DFT results

Q: What does r2SCAN on HSE06 geometries give for a vacancy complexed with a hydrogen interstitial defect in diamond-cubic Ge (Fd$\bar{3}$m) (at the measured lattice, charge 0, spin 1/2, about Cs symmetry, nucleus: Ge with 4 Ge at 2.45 to 2.48 Å, 2.48 Å from the atom with the most spin, mean of 2 alike) (remark: probably depends on the cell's size; sensitive to the k-mesh; rough, as it's sensitive to the k-mesh; the isotropic part lacks core polarization)?
A: The isotropic ⁷³Ge hyperfine constant is -7.60 MHz and the ⁷³Ge axial hyperfine parameter b (defined by A∥ = a + 2b) is -2.27 MHz.

Task: estimate the DD-PBE0 on HSE06 geometries result for a mercury dopant on a germanium site in tetragonal GeO$_2$ (charge -1, spin 1/2, about D2h symmetry, nucleus: Ge with 6 O at 1.78 to 1.93 Å, 3.5 Å from the atom with the most spin, mean of 4 alike) (remark: the isotropic part lacks core polarization).
Answer: isotropic ⁷³Ge hyperfine constant 1.16 MHz and ⁷³Ge axial hyperfine parameter b (defined by A∥ = a + 2b) -0.05 MHz